DFT results

1. amorphous In-Ga-O with In:Ga = 1:5, O atom (bonded to 1 In and 2 Ga; 2.67 Å from the defect) at interstitial H (charge +1; as a hydroxyl; nearest metals Ga at 2.2 Å, Ga at 2.5 Å, In at 2.6 Å, Ga at 2.8 Å and Ga at 3.0 Å): r2SCAN meta-GGA (remark: such values missed their lab check; a learned potential made the glass) ¹⁷O quadrupolar coupling constant C_Q 4.46 MHz, quadrupolar asymmetry 0.55
2. amorphous In-Zn oxide (In:Zn = 1:2), O atom (bonded to 2 In and 2 Zn; 3.23 Å from the defect) at an O vacancy holding two H (charge 0; as two H on metals; the missing O was bonded to 2 In and 2 Zn; nearest metals In at 2.1 Å, Zn at 2.2 Å, Zn at 2.4 Å, In at 2.8 Å and Zn at 3.0 Å): LAK on r2SCAN geometries (remark: such values missed their lab check; a learned potential made the glass; includes a lasting rearrangement of the glass) ¹⁷O quadrupolar coupling constant C_Q 1.92 MHz
3. a-InGaZnO<sub>4</sub> (low density, 5.24 g/cc), O atom (bonded to 1 In, 1 Ga and 2 Zn; 2.69 Å from the defect) at an O vacancy with one H 3.9 Å away (charge -1; as H on metal; the missing O was bonded to 2 In and 1 Ga; the metals nearest to the vacant site are In at 1.6 Å, In at 2.0 Å, In at 2.9 Å, In at 3.5 Å and Ga at 3.5 Å): LAK on r2SCAN geometries (remark: such values missed their lab check; a learned potential made the glass; metals trap two of the electrons, and in HSE06 such forms are almost never as stable as charge +1) ¹⁷O quadrupolar coupling constant C_Q -1.59 MHz
4. amorphous Ga-Zn oxide (Ga:Zn = 5:1), O atom (bonded to 3 Ga at 1.83 to 2.06 Å), defect-free, quenched sample 7: r2SCAN with semicore states (remark: such values missed their lab check; a learned potential made the glass) ¹⁷O quadrupolar coupling constant C_Q 4.92 MHz
5. amorphous InGaZnO_x (In/Ga/Zn molar ratio 2/1/2), O atom (neighbours Zn at 2.05 Å (which has 4 O), In at 2.08 Å (4 O), In at 2.10 Å (6 O), In at 2.17 Å (5 O); 2.25 Å from the defect) at an O vacancy (charge +2; the missing O was bonded to 1 In and 3 Zn; nearest metals Zn at 1.9 Å, Zn at 2.4 Å, Zn at 2.4 Å, In at 2.6 Å and Zn at 3.1 Å): LAK on r2SCAN geometries (remark: such values missed their lab check; a learned potential made the glass) ¹⁷O quadrupolar coupling constant C_Q 2.17 MHz, quadrupolar asymmetry 0.66
6. amorphous InGaZnO_x (In/Ga/Zn molar ratio 2/3/1), O atom (neighbours Zn at 1.91 Å (which has 3 O), In at 2.09 Å (5 O), In at 2.10 Å (6 O); 3.07 Å from the defect) at an O vacancy with one H 3.0 Å away (charge -1; as H on metal; the missing O was bonded to 2 Ga and 1 Zn; the metals nearest to the vacant site are Zn at 1.8 Å, In at 2.0 Å, In at 2.5 Å, Ga at 3.3 Å and Ga at 3.5 Å): r2SCAN meta-GGA (remark: such values missed their lab check; a learned potential made the glass; metals trap two of the electrons, and in HSE06 such forms are almost never as stable as charge +1; includes a lasting rearrangement of the glass) ¹⁷O quadrupolar coupling constant C_Q 4.48 MHz, quadrupolar asymmetry 0.67
7. amorphous Ga-Zn-O with Ga:Zn = 1:5, O atom (bonded to 4 Zn; 3.86 Å from the defect) at an O vacancy holding one H (charge +1; as H on metal; the missing O was bonded to 5 Zn; nearest metals Zn at 2.1 Å, Zn at 2.1 Å, Zn at 2.4 Å, Zn at 2.4 Å and Zn at 2.8 Å): HSE06 on r2SCAN geometries (remark: such values missed their lab check; a learned potential made the glass) ¹⁷O quadrupolar coupling constant C_Q 2.57 MHz
8. amorphous In-Ga-O with In:Ga = 2:1, O atom (bonded to 1 In and 3 Ga at 1.90 to 2.19 Å), pristine structure from quench run 7: r2SCAN with semicore states (remark: such values missed their lab check; a learned potential made the glass) ¹⁷O quadrupolar coupling constant C_Q 2.01 MHz
9. amorphous In-Zn-O with In:Zn = 1:3, O atom (bonded to 1 In and 3 Zn; to 1 In and 2 Zn without the defect; 2.77 Å from the defect) at an O vacancy holding one H (charge +1; as H on metal; the missing O was bonded to 1 In and 3 Zn; nearest metals Zn at 1.8 Å, Zn at 2.0 Å, In at 2.4 Å, Zn at 2.5 Å and Zn at 3.0 Å): r2SCAN meta-GGA (remark: such values missed their lab check; a learned potential made the glass; the sign means little, as η is near 1) ¹⁷O quadrupolar coupling constant C_Q 2.95 MHz, quadrupolar asymmetry 0.95
10. amorphous InGaZnO_x (In/Ga/Zn molar ratio 2/1/1), O atom (bonded to 3 In and 1 Zn; 3.25 Å from the defect) at an O vacancy (charge 0; the missing O was bonded to 3 In and 1 Zn; nearest metals Zn at 1.5 Å, In at 2.1 Å, In at 2.1 Å, In at 2.6 Å and In at 3.5 Å): LAK on r2SCAN geometries (remark: such values missed their lab check; a learned potential made the glass; it may ionize in a larger cell) ¹⁷O quadrupolar coupling constant C_Q 2.70 MHz
11. amorphous InGaZnO_x (In/Ga/Zn molar ratio 2/1/3), O atom (bonded to 2 In, 1 Ga and 1 Zn at 1.84 to 2.20 Å), pristine structure from quench run 3: r2SCAN with semicore states (remark: such values missed their lab check; a learned potential made the glass) ¹⁷O quadrupolar coupling constant C_Q -1.72 MHz
12. amorphous In-Ga-Zn oxide (In:Ga:Zn = 3:1:1), O atom (bonded to 3 In and 1 Zn; 3.17 Å from the defect) at interstitial H (charge -1; as a hydroxyl; nearest metals Zn at 2.3 Å, In at 2.4 Å, In at 2.5 Å, In at 3.0 Å and In at 3.2 Å): r2SCAN meta-GGA (remark: such values missed their lab check; a learned potential made the glass; it may ionize in a larger cell; metals trap two of the electrons, and in HSE06 such forms are almost never as stable as charge +1; the sign means little, as η is near 1) ¹⁷O quadrupolar coupling constant C_Q -2.12 MHz, quadrupolar asymmetry 0.91